DFT results

Task: estimate the RPBE on rescaled r2SCAN geometries result for a freestanding 0.45 nm thick membrane with (100) surface orientation, made of RuAl [Pm-3m] (3 atomic layers, symmetric Al termination) (remark: this method missed its lab check on elements' work functions).
Answer: work function 3.49 eV

Q: What does r2SCAN+rVV10//rev-vdW-DF2 give for SiHCl* → SiCl* + H* on C49 TiSi2(021) (Si-terminated, a < c < b setting) (remark: the same calculation in rev-vdW-DF2 missed its lab check)?
A: The activation barrier from the adsorbed reactant is 0.36 eV.

Task: estimate the DD-r2SCAN result for a platinum atom occupying a gallium lattice site in InGaZnO4 [P2/m] (cation-ordered cell, M = 0 μB at charge +1, M = 1 μB at charge 0).
Answer: transition level above valence band (+1/0) 1.73 eV and transition level below conduction band (+1/0) 2.35 eV

Task: estimate the transition-state theory on rev-vdW-DF2//r2SCAN+rVV10 result for the reaction N-H* + TiBr4 → N-TiBr3* + HBr on amorphous Si3N4, surface groups: 4.3 NH2/nm² + 4.3 NH/nm² (1.16 nm² surface unit cell, gas-phase pressure of 10 Pa) (remark: this method missed its lab check on sticking probabilities; its edge-sharing tetrahedra may be unusually reactive; one patch of a glass that a learned potential made; the saddle may be that of another motion; the slab has a lower form).
Answer: log10 of the reaction probability per collision (250 °C) -0.7